At the GGA-PBE level, O3Sc2 in R-3c, No. 167 shows a mean electron mass of 1.65 m_e.
At the GGA-PBE level, TaSbO5 in I4mm (at 5 GPa) shows a mean electron mass of 0.98 m_e.